O on S's site beside O on S's site in the same plane in free-standing monolayer 2H-MoS2
functional: DFT-HSE06
ground-state charge for electron chemical potential at midgap: 0.00 e
only stable charge state: 0.00 e

Ni interstitial embedded within the layer of free-standing monolayer InSe
functional: DFT-HSE06
ground-state charge for electron chemical potential at midgap: 1 e
most positive stable charge state: 1 e
lowest stable charge state: 0.00 e

H adatom defect on a suspended 1T-HfSe$_{2}$ monolayer
functional: rev-vdW-DF2
ground-state charge for electron chemical potential at midgap: 1 e

B on N's site beside a vacancy of N in free-standing monolayer h-BN
functional: DFT-HSE06
ground-state charge for electron chemical potential at midgap: 0.00 e
most positive stable charge state: 1 e
lowest stable charge state: -1 e

Li adatom on a freestanding 2H-MoTe$_{2}$ monolayer
functional: rev-vdW-DF2
ground-state charge for electron chemical potential at midgap: 1 e

an adatom of Al on free-standing monolayer 1T-HfS2
functional: rev-vdW-DF2
remark: a further charge may be stable
ground-state charge for electron chemical potential at midgap: 1 e

Sc adatom on a freestanding 2H-WS$_{2}$ monolayer
functional: dielectric-dependent range-separated hybrid r2SCAN
remark: a charge is only barely stable
ground-state charge for electron chemical potential at midgap: 1 e
most positive stable charge state: 2 e
lowest stable charge state: -1 e

O_S in free-standing puckered monolayer GeS
functional: dielectric-dependent range-separated hybrid r2SCAN
ground-state charge for electron chemical potential at midgap: 0.00 e
most positive stable charge state: 0.00 e
lowest stable charge state: -2 e